Within r²SCAN+SOC, the (1 1 0) surface plane of tetragonal Zr5Ru4Cu in P4/mmm (thickness t = 9.1 Å) is found to have a work function of 4.20 eV.
Within GGA-PBEsol, the (1 0 0) surface plane of orthorhombic Cd2Zn3S3Se2 in Imm2 (thickness t = 4.0 Å) is found to have an ionization energy of 5.80 eV.
Within PET-OMat-S (machine-learned potential), monoclinic PdNi2Sn4 in C2/m is found to have a lowest optical phonon at the zone centre (negative if imaginary) of 70.48 cm⁻¹.
Within GGA-PBEsol, tetragonal InAl4N5 in I-4 is found to have a volume of 11.3 Å³ per atom.
A bismuth atom occupying a tin lattice site (Bi_{Sn}) in a sheet of HfMoSn2Se8 (1 in every 6 substituted) was studied in HSE (remark: doubtful: a reported test of magnetic order or of stability may not show what is said of it), where its substitution energy equals -0.26 eV.
Within r²SCAN, trigonal ScHfN in P3m1 is found to have a density of states within about 0.2 eV of the Fermi level of 0.671 states/eV per atom and a mean Fermi velocity of 2.940 10⁵ m/s.
A neutral vacancy on the mercury sublattice (V_{Hg}) (site 2 of 2) in monoclinic MgCdHgS3 in Cm (24-site supercell, all Δμ = 0 relative to the elemental phases) was studied in r²SCAN+D4, where its formation energy equals 3.38 eV.
The (100) surface of BaPd2Au4 in I4/mmm (10.5 Å film) was studied in r²SCAN, where its mean distance to the nearest neighbour equals 2.803 Å, its distance between the film's outermost nuclei equals 9.708 Å and its shortest distance between two atoms equals 2.702 Å.
Measurements on GeO2 (phase not stated) find a formation enthalpy of -1.859 eV/atom (298 K). alpha-cristobalite GeO2 in P41212 was studied in HSE, where its formation energy equals -1.74 eV per atom.
D022 TaNi3 in I4/mmm was studied in r²SCAN+rVV10, where its formation energy equals -0.34 eV per atom.
The (10-10) surface of InGa3Al2N6 in P31m (9.6 Å film) was studied in r²SCAN, where its surface energy equals 2.15 J/m².
Within HSEsol, the (1 0 0) surface plane of tetragonal In2BSb3 in I-4m2 (thickness t = 6.4 Å) (remark: doubtful) is found to have a work function of 4.69 eV.
monoclinic Mg3Zn4O7 in C2/m was studied in GGA-PBEsol, where its calculated widest gap near the Fermi level equals 2.138 eV and its calculated gap between filled and empty levels equals 2.138 eV.
monoclinic Li2Al2Se3S in C2 was studied in GGA-PBEsol, where its calculated band gap equals 2.97 eV.
A lead atom occupying a vanadium lattice site (Pb_{V}) in A15 V3Ir (1 in every 24 substituted) was studied in DFT-LDA (remark: doubtful: it includes the strain energy of another functional's geometry), where its substitution energy equals 2.87 eV.
The (1 1 0) surface plane of tetragonal MgTaRh2 in P4/mmm (thickness t = 10.7 Å) was studied in GGA-PBEsol, where its work function equals 4.49 eV.